| compound | theory | nearest-neighbour Si_ads–Hf_surf distance [Å] | shortest Si(adsorbate)–Si(surface) bond length [Å] | nearest-neighbour H_ads–Hf_surf distance [Å] | maximum Si–H bond distance in the adsorbate [Å] | r_max(Si–Si), adsorbate-internal bonds [Å] |
|---|---|---|---|---|---|---|
| SiH3SiHSiH3/HfSi(210) adsorption system (Si-terminated surface, crystal axes chosen so that b < c < a) | rev-vdW-DF2 | 2.56 | 2.51 | 2.01 | 1.64 | 2.65 |